Simulation summary

* Ru(0001)-(2×2)-O (0.25 ML, hcp sites), full inhibitor layer of aniline (bound by aniline → C6H6N* + ½ H2), in-plane cell area 1.76 nm², areal density of 4.0 molecules/nm²: r2SCAN+rVV10 diameter of the widest opening once the most weakly held molecule is removed 4.4 Å
* amorphous SiO2 with 4.1 OH per nm², full inhibitor layer of hexanethiol (bound by HexSH + OH* → C6H13S* + H2O), 1.45 nm² cell, 3.4 molecules per nm²: r2SCAN+rVV10 (remark: one patch of a glass that a learned potential made; the full layer is unfavourable at 200 °C and 100 Pa; the slab has a lower form; this layer may not form) diameter of the widest opening once the most weakly held molecule is removed 3.3 Å, fraction of the surface covered by the molecules' van der Waals spheres 1, diameter of the widest opening 0.2 Å, mean height of the molecules' top atoms above the surface 5.7 Å